Task: estimate the r2SCAN+U result for CeCrS3 (Pnma) (remark: without LO-TO splitting).
Answer: highest phonon wavenumber at q = 0 (without LO–TO splitting) 374 cm⁻¹